crystal, space group, system, theory, remark, result
BiPTl2, #122, +3% shear strain between [001] and [110], WC, -, electronic density of states near the Fermi level (within about 0.2 eV) 0.141 states/eV per atom
Bi2NbSi2Zr, #99, +2.4% uniaxial strain along [001], vdW-DF-cx, -, calculated band gap 0.00 eV
Cd6Hg2Se5Te3, #156, -, DFT-r2SCAN, -, ρ_calc 6.127 g cm⁻³; mean distance to the closest neighbouring atom 2.707 Å; lattice parameter along the a axis 4.461 Å; lattice parameter c 29.15 Å; average distance from the Hg site to its 4 nearest neighbors 2.735 Å
InIr4TlU4, #83, +1.5% biaxial strain in the (001) plane, DFT-PBEsol, -, ε_⊥ (normal to the (001) plane) -1.906 %
ordered In0.5Al0.5As, #156, -, DFT-r2SCAN, -, direction-averaged hole mass m_h (harmonic mean) 0.193 m0
Ta8V, I4/mmm, -, DFT-PBEsol, -, volume 17.2 A^3/atom
O12Sc6Ta, #148, -, MACE-MPA-0 (machine-learned potential), -, formation energy -3.48 eV/atom
PdPt2Al, P4/mmm, -, DFT-HSE06, -, electronic density of states near the Fermi level (within about 0.2 eV) 0.521 states/eV per atom; mean magnitude of the group velocity on the Fermi surface 5.835 10⁵ m/s
Ca2S6SnZr, #14, "+1.6% biaxial strain in the (001) plane, other dimensions held", HSE06@PBE, -, calculated band gap 1.43 eV
CuLaOTe, #129, -, r2SCAN+D4, -, CBM effective mass 0.43 m0
BaCuScSe3, #63, +1.5% uniaxial strain along [100], DFT-r2SCAN, -, CBM effective mass 0.69 m0
C6H12Se2, #2, -, r2SCAN+D3(BJ)-ATM, -, calculated minimum direct energy gap 2.095 eV
AsCoPd, #129, -, DFT-PBEsol, -, formation energy -0.40 eV/atom
CFe2Ga, #194, -, SevenNet-0 (machine-learned potential), not the ground state, K_0 137 GPa
As3CdCsZn3, #25, -, DFT-HSE06, -, calculated minimum direct energy gap 0.687 eV; median optical transition energy 4.118 eV
BaScSiF, P4/nmm, -, PET-MAD-S 1.6 (machine-learned potential), -, lowest q = 0 optical phonon frequency ν_opt (minus sign if imaginary) 63.96 cm⁻¹
BiI6KMg, #149, "+1.5% biaxial strain in the (0001) plane, other dimensions held", r2SCANh, -, calculated band gap 3.71 eV
BaO4Ru, #88, -, DFT-HSE06, not the ground state, calculated band gap 2.12 eV
O9PbTi4, #5, -, evGW@r2SCAN, -, calculated minimum direct energy gap 5.796 eV
CdCr2O6Ti, #146, -, SevenNet-0 (machine-learned potential), -, lowest q = 0 optical phonon frequency ν_opt (minus sign if imaginary) 89.94 cm⁻¹
Ag2CdSe4Si, #31, -, evGW0@PBEsol, -, calculated band gap 1.24 eV
Co10Mn8NiPd, #139, -2.4% biaxial strain in the (001) plane, DFT-PBEsol, -, ε_⊥ (normal to the (001) plane) 3.135 %
EuNi2In2, C2/m, -, DFT-PBEsol, -, net spin moment 1.37 μB per atom
CuIn2Sn2, #12, -, DFT (LDA), doubtful, electronic density of states near the Fermi level (within about 0.2 eV) 0.381 states/eV per atom